Simulation summary

compound & space group & method & result \\
\hline
Ni₄RuSc₅ & P4/mmm, No. 123 & r2SCAN meta-GGA & optical reflectivity R at 450 nm 38 %; optical reflectivity R at 550 nm 35 %; optical reflectivity R at 633 nm 43 %; optical reflectivity R at 650 nm 46 % \\
Al₂FePt & P4/mmm, No. 123 & r2SCAN meta-GGA & number of 3d electrons per iron atom in filled states 6.9; centroid of the occupied Fe 3d PDOS (E_F = 0) -2.36 eV; number of 5d electrons per platinum atom in filled states 9.1; centroid of the occupied Pt 5d PDOS (E_F = 0) -4.59 eV; number of 3p electrons per aluminum atom in filled states 2.3; centroid of the occupied Al 3p PDOS (E_F = 0) -4.67 eV \\
CoFeNi₄S₈ & F4̄3m, No. 216 & r2SCAN meta-GGA & unscreened intraband plasma energy 2.33 eV; lowest volume plasmon energy E_p 21.45 eV; solar absorptance α_s (opaque) 53 %; daylight transmission at 10 nm thickness 27 %; mean imaginary dielectric constant ε₂ due to interband transitions at wavelengths of 800 to 2500 nm 19 \\
Mo₂PtRh₅ & Amm2, No. 38 & r2SCAN meta-GGA & elastic constant C44 141 GPa; elastic constant C55 112 GPa; elastic constant C66 113 GPa \\